PBEsol on r2SCAN+rVV10 geometries predicts that a free-standing ZrO2 slab (parent phase: tetragonal P42/nmc, orientation: (101), cation layers: 6) (indexed on a 3.6 × 3.6 × 5.2 Å cell, with 2 H2O taken up on each face, doped with 2 La for Zr and 1 O vacancy per 45 Å² cell, dopants in the second cation layer) (remark: not checked against measurements; includes a lasting rearrangement of the host) has a La dissolution energy from hexagonal-phase La2O3, with monoclinic ZrO2 as by-product of -0.328 eV per La.